Calculated properties

- reduced-density amorphous InGaZnO4 (ρ = 5.24 g cm⁻³), O atom (bonded to 1 In, 1 Ga and 1 Zn at 1.88 to 2.05 Å), defect-free, quenched sample 8: HSE06 on r2SCAN geometries (remark: such values missed their lab check; a learned potential made the glass) ¹⁷O quadrupole coupling constant (C_Q) 5.08 MHz
- NiSi in Pnma, randomly placed interstitial N atoms, 6.2 per 100 lattice sites: LDA on PBEsol geometries (remark: a cell changed shape, which a film might not allow) Fermi-level DOS per atom 0.32 states/(eV atom)
- clean (111) surface of platinum, tricarbonyl(trimethylenemethane)ruthenium adsorbed on a full inhibitor layer of bis(dimethylamino)dimethylsilane (bound by SiMe2(NMe2)2 → SiC6H17N2* + ½ H2; 1.2 per nm²), 1.67 nm² cell: transition-state theory on r2SCAN+rVV10 (remark: not checked against measurements; with estimated vibrations) Ea(molecular desorption, 250 °C) in the Arrhenius rate law 2.28 eV, log10 of the attempt frequency for molecular desorption in s⁻¹ at 250 °C 18.9, common logarithm of k_des in s⁻¹ for the molecularly adsorbed species leaving intact at 150 °C -8.3, common logarithm of k_des in s⁻¹ for the molecularly adsorbed species leaving intact at 250 °C -3.1, common logarithm of k_des in s⁻¹ for the molecularly adsorbed species leaving intact at 350 °C 0.4
- amorphous Si3N4 with F and NH surface densities of 4.3 and 4.3 nm⁻², respectively, etch step (*N)2SiF2 + CF4(g) → (*N)SiF3 + *N(CF3) (CF4 breaking the Si-N back bond; once the site has reacted with 1 HF), at the Si that starts bonded to F at 1.58, F at 1.58, N at 1.72 and N at 1.74 Å, whose 1.72 Å bond breaks, 1.16 nm² cell: r2SCAN+rVV10 (remark: not checked against measurements; its edge-sharing tetrahedra may be unusually reactive; one patch of a glass that a learned potential made; one site of one small amorphous model; the surface is metastable, as it has a lower form) product energy minus the sum of the isolated reactant energies -0.95 eV
- clean (110) surface of RuAl, Ga atom (in CH3Ga; bonded to C, and to 2 Ru of the surface) of reacted GaMe3 (split into CH3Ga (on Ru), CH3 (on Ru) and CH3 (on Al and Ru)), coverage 1.00 per nm²: PBEsol ΔSCF on r2SCAN+rVV10 geometries (remark: not checked against measurements; other products may be lower) core-level Ga 2p3/2 binding-energy shift (relative to Ga bonded to 3 C in gaseous GaMe3, after adding the adsorbate-free surface's work function) -2.13 eV
- the gas-phase silylation ZrCl4 + SiHCl3 → Zr(SiCl3)Cl3 + HCl: ωB97M-V//ωB97X-D3(BJ) Eckart tunneling correction factor for the highest transition state at 100 °C 1.1, Eckart tunneling correction factor for the highest transition state at 200 °C 1.1, Eckart tunneling correction factor for the highest transition state at 300 °C 1, Eckart tunneling correction factor for the highest transition state at 400 °C 1
- α-quartz silicon dioxide, point defect Cr_Si, net spin 1 μB at charge +1 and 2 μB at charge 0: HSE06 + one-dimensional multiphonon theory (remark: depends on where the coupling is taken; such values missed their lab check badly, and real capture can be far faster) hole capture cross-section σp at 300 K via direct multiphonon emission, defect charge q = 0 before capture 3.1e-16 cm², hole capture cross-section σp at 150 K via direct multiphonon emission, defect charge q = 0 before capture 4e-16 cm², hole capture cross-section σp at 450 K via direct multiphonon emission, defect charge q = 0 before capture 2.9e-16 cm², Cp (300 K, direct multiphonon capture, defect charge q = 0 before capture) 1.8e-09 cm³/s, apparent activation energy Eσ for hole capture at charge 0, from the cross-section near 300 K -0.01 eV
- EtSH/RuO2(110) (clean surface), coverage 0.85 per nm², intact: r2SCAN+rVV10 (remark: the slab's magnetism is unchecked; the slab's magnetism is probably much exaggerated; at best metastable, as a reacted form is lower in r2SCAN+rVV10) deformation energy of the substrate 0.14 eV, adsorbate deformation energy 0.16 eV, adsorbate-surface interaction energy E_int at the adsorbed geometry -2.25 eV, nonlocal dispersion contribution to the adsorption energy -0.45 eV
- O vacancy decorated with 2 H near the interface of amorphous SiO2 on amorphous InGaZnO4 (model no. 2), 0.4 Å into the amorphous SiO2 from interface 1: r2SCAN meta-GGA (remark: one site in one model; the passivant doesn't stay bonded at the defect; its depth differs with its charge; this method missed its lab check) d(O-H), q = +4 0.971 Å, ωe of the O-H stretch, charge state +4 3678 cm^-1, anharmonic O-H stretch wavenumber, charge state +4 3501 cm^-1, harmonic O-D stretch wavenumber at charge state +4 2678 cm^-1, ν_anh(O-D), charge +4 2583 cm^-1
- LuNi in Pnma, no. 62, r2SCAN structure, axes b < c < a: HSE06 hybrid DFT average carrier speed at the Fermi level 5.90 ×10⁵ m/s
- joint attack of aqueous HF and H3O⁺ on cluster-modeled low-k organosilicate (Si(OH)3-CH3) with Si-C bond rupture, 3 further explicit waters, etchant at 1 mol/L, its parts already together, associative path: PBE0-D3(BJ)/SMD//B3LYP-D4 (remark: this method missed its lab check; the change with temperature is unreliable) base-10 logarithm of the per-bond Eyring rate in s⁻¹ at 80 °C and a pre-associated etchant concentration of 1 mol L⁻¹ -11.7
- hexagonal wurtzite AlN having Zn on 18.8% of its cation sites and compensating vacancies on 6.25% of its N sites, stress-free, one quasi-random Al39Zn9N45 cell: HSE06 hybrid DFT (remark: the same calculation in r2SCAN+rVV10 missed its lab check) electromechanical coupling factor kt² 6.9 %
- Al adatom on Al/Ni-terminated D513 Ni2Al3(11-20), ideal cut: r2SCAN meta-GGA (remark: this method missed its lab check on pure metals' adatoms; its lowest form is Al on Ni's site plus Ni adatom; this ideal face wouldn't be stable in equilibrium) migration barrier parallel to [001] 0.58 eV, migration energy barrier Em along [001] with respect to the path's lowest metastable configuration 0.55 eV, diffusion barrier Em perpendicular to [001] 1.12 eV, hopping barrier across [001] measured from the deepest metastable state on the hop path 1.08 eV
- Ta(N(CH3)2)5* → Ta(N(CH3)2)4* + N(CH3)2* on the Al-terminated Al3Ta(110) surface: harmonic transition-state theory on RPBE//rev-vdW-DF2 log10 of the reverse rate coefficient in s⁻¹ per surface site at 300 °C, for unit coverages of the reacting species -7.6, common logarithm of the reaction probability per molecule striking the surface from the gas at 300 °C -28.7
- clean (100) surface of TiN, reacted ClF3 (split into Cl (on Ti) and 3 × F (on Ti)), coverage 0.86 per nm²: r2SCAN on r2SCAN+rVV10 geometries (remark: other products may be lower) work function after adsorption 4.94 eV
- surface reaction Ni(CO)2_ads → Ni(CO)_ads + CO_ads at the Al/Ni-terminated (110) surface of NiAl: harmonic transition-state theory on r2SCAN+rVV10//rev-vdW-DF2 (remark: the same calculation in rev-vdW-DF2 missed its lab check on barriers) log₁₀ of the forward rate constant kf (s⁻¹) at 200 °C 7.0, log₁₀ of the forward rate constant kf (s⁻¹) at 300 °C 8.0, log₁₀ of the forward rate constant kf (s⁻¹) at 400 °C 8.8, log10 of the reverse rate coefficient in s⁻¹ per surface site at 300 °C, for unit coverages of the reacting species 11.0
- 4H-silicon carbide, F_i–F_i pair, 4H polytype, charge -1, spin 1/2, about Cs symmetry, nucleus: Si with 4 C at 1.85 to 1.89 Å, 4.36 Å from the atom with the most spin, mean of 2 alike: r2SCAN on HSE06 geometries (remark: this charge is never the stable one; the isotropic part lacks core polarization) isotropic hyperfine constant a(²⁹Si) -19.6 MHz, anisotropic ²⁹Si hyperfine constant b (A∥ = a + 2b) -2.29 MHz
- gas-phase reaction CH2CHCHCCCH2 → CH2CCHCCCH2 + H: a collision-limit estimate on ωB97M-V//PBE0-D3(BJ) with Lindemann falloff (remark: not checked against measurements) common logarithm of an upper bound to k in s⁻¹ at 300 °C, N2 bath gas at 100 Pa -16.7
- unsupported 2-cation-layer (001) slab cleaved from ferroelectric o-HfO2 (Pca21), polar axis c, 1×2 cell, with 1 × (O²⁻ added on the positive face and O²⁻ taken off on the negative face) per 52 Å² cell, faces named by its polarization as cut: r2SCAN on r2SCAN+rVV10 geometries (remark: not checked against measurements; the film left that phase as it relaxed, and what it became depends on the search) surface excess energy per unit area relative to the parent crystal, averaged over both sides 1.433 J m-2, energy with respect to the bulk monoclinic (P21/c) phase 1233.3 meV per cation, E_vac at the face with positive polarisation charge referenced to E_vac at the face with negative polarisation charge 0.00 eV
- reaction Ru(dmbd)(CO)2* → Ru(CO)2* + dmbd* on Ru(10-15), dmbd: 2,3-dimethylbutadiene: rev-vdW-DF2 ruthenium-carbon distance in the activated complex (bond being broken) 3.81 Å, magnitude of the TS imaginary frequency with the slab atoms held fixed 41 cm^-1, net adsorbate charge at the transition state from Bader analysis -1.37 e, zero-point energy correction to the forward activation energy -0.02 eV
- amorphous oxide with a metal composition of In:Ga:Zn = 2:3:1, O atom (bonded to 2 Ga and 2 Zn; 2.73 Å from the defect) at interstitial H (charge -1; as H on metal; nearest metals Zn at 1.6 Å, Ga at 2.6 Å, Ga at 2.7 Å, Ga at 3.1 Å and Ga at 3.1 Å): LAK on r2SCAN geometries (remark: such values missed their lab check; a learned potential made the glass; usually not the lowest form at this charge) ¹⁷O quadrupole coupling constant (C_Q) -3.02 MHz
- unsupported 8-cation-layer (011) slab cleaved from ferroelectric o-ZrO2 (Pca21), polar axis c, with 3 HCl taken up on each face per 38 Å² cell: one-shot HSE06 on r2SCAN+rVV10 orbitals and geometries (remark: not checked against measurements; includes the effect of the field from its faces' net charge; it may have no barrier to the lower form; rough, as the bare film leaves this phase; only metastable) E_ads per HCl on the clean slab (negative if exothermic) -0.872 eV
- the reaction Ir(CH2CHCH2)(CO)3* + O* → Ir(CO)3* + CH2CH(CH2)O* on Ir(111): harmonic transition-state theory on RPBE//rev-vdW-DF2 (remark: a bond is so stretched that an adsorbate may be little more than its pieces; a ligand is bound by another atom than usual; the saddle is only one stage's, and another may be higher; the barrier may be far too high, as the path may not begin at the reactant's lowest pose; DFT didn't follow the whole path) log10 of the forward rate constant in site⁻¹ s⁻¹ at 200 °C and unit coverages -15.5, log10 of the forward rate constant in site⁻¹ s⁻¹ at 300 °C and unit coverages -10.6, log10 of the forward rate constant in site⁻¹ s⁻¹ at 400 °C and unit coverages -7.1
- amorphous oxide with a metal composition of In:Ga:Zn = 1:3:6, Zn atom (with a share of the trapped electrons; neighbours O at 1.91 and 1.97 Å; nearest metal In at 2.61 Å; 3.76 Å from the defect) at interstitial H (charge -1; as a hydroxyl; nearest metals Zn at 2.4 Å, Zn at 2.4 Å, Zn at 2.6 Å, Ga at 2.7 Å and Ga at 2.8 Å): HSE06 ΔSCF on r2SCAN geometries (remark: not checked against measurements; a learned potential made the glass; metals trap two of the electrons, and in HSE06 such forms are almost never as stable as charge +1; includes a lasting rearrangement of the glass; without the cell's charged background, about 0.2 eV higher per unit of positive charge) XPS chemical shift ΔEb of the Zn 2p level relative to its mean in the defect-free film 0.38 eV
- wurtzite aluminum nitride, point defect Al_N, charge 0, spin 1, about C3v symmetry: HSE06 hybrid DFT (remark: such values missed their lab check; not corrected for spin contamination) spin-spin contribution to the zero-field splitting D 3629 MHz, spin-spin ZFS parameter abs(ESS) 0.00 MHz
- sinoite (disilicon dinitride oxide), V_O–V_O pair, in its lowest form at each charge: DD-r2SCAN (remark: the supercell may bias an open shell's anisotropy; not checked against measurements) strain derivative of the defect formation energy, dE_f/dε, for biaxial tension in the (001) plane, q = -1, EF at the VBM 415 meV/%, linear coefficient of E_f(ε) for uniaxial stress in the [100] direction, ε > 0 in tension, charge state -1, εF at the VBM 305 meV/%
- H transfer to the surface, BH2OC(CH3)(CHC(CH3)(O))* → BHOC(CH3)(CHC(CH3)(O))* + H*, on Mo(321): r2SCAN+rVV10//rev-vdW-DF2 (remark: not checked against measurements) reaction energy at infinite separation of the adsorbed species -0.67 eV
- gas-phase reaction MoCl3(NH2)2 → MoCl3(NH2) + NH2: a collision-limit estimate on PBE0-D3(BJ) (remark: not checked against measurements) upper-bound log10 k(p→∞) at 200 °C, with k in s⁻¹ -6.3, upper-bound log10 k(p→∞) at 300 °C, with k in s⁻¹ -1.8, upper-bound log10 k(p→∞) at 400 °C, with k in s⁻¹ 1.3
- amorphous oxide with a metal composition of In:Ga:Zn = 3:1:1, Zn atom (bonded to 5 O at 1.91 to 2.25 Å), defect-free, quenched sample 4: r2SCAN meta-GGA (remark: such values missed their lab check; a learned potential made the glass; the sign means little, as η is near 1) nuclear quadrupole coupling constant C_Q of ⁶⁷Zn 17.8 MHz, quadrupolar asymmetry parameter ηQ 0.94
- NEtMe2 adsorbed on bare Cu(111), coverage 1.14 per nm², intact: rev-vdW-DF2 (remark: the same calculation in r2SCAN+rVV10 missed its lab check) E_ads (negative for stable adsorption) -0.80 eV
- second transition state in the aqueous cleavage of the Si-Si bond of Si(SiH3)(OH)F-SiH3 (a cluster model of silicon) by HF2⁻, 3 further explicit waters, etchant at 1 mol/L, associative path; at this point: Si-Si breaks: B3LYP-D4/C-PCM Si–Si distance to the leaving group 3.222 Å, absolute value of the imaginary frequency 136 cm^-1
- CCl⁺ formation from gas-phase CFCl (e⁻ + CFCl → CCl⁺ + F + 2e⁻): CCSD(T)//ωB97X-D3(BJ) thermodynamic threshold (T = 0 K) 13.70 eV